Computed values

Compound; Space group; System; Method; Result
4H-SiC; P6_3mc; point defect W(Si), 4H polytype, charge +1, spin 1/2, on the quasi-cubic site of Si, about Cs symmetry, nucleus: Si with 4 C at 1.87 to 1.88 Å, 3.14 Å from the atom with the most spin, mean of 2 alike; PBEsol on HSE06 geometries; site spin magnetisation (Voronoi-cell integration) 0.024 electrons
diamond cubic Si; Fd-3m; point defect Ti(i), charge +1, spin 3/2, about Td symmetry, nucleus: Si with 4 Si at 2.35 to 2.36 Å, 4.53 Å from the atom with the most spin, mean of 12 alike; HSE06; "site spin magnetisation (Voronoi-cell integration) 0.007 electrons; PAW-sphere s spin population of the atom 0.001 electrons; PAW-sphere p spin population of the atom -0.002 electrons; d-orbital spin population in the atom's PAW sphere 0.002 electrons"